Calculated properties

## wurtzite AlN, nitrogen-site selenium, q = +1
DFT-r2SCAN results
average Bader charge of 4 Al atoms 2.3 Å from the defect center: 2.37 e
average Bader charge of 3 N atoms 3.1 Å from the defect center: -2.39 e
Bader charge on a single Al atom at 3.2 Å from the defect centre: 2.40 e
average Bader charge of 8 N atoms 3.2 Å from the defect center: -2.39 e
Bader charge on a single N atom at 4.8 Å from the defect centre: -2.42 e

## corundum (Al$_{2}$O$_{3}$), pair made of oxygen-site chlorine and hydrogen in an interstitial position, q = +2
DFT-r2SCAN results
Bader charge on a single Al atom at 3.6 Å from the defect centre: 2.51 e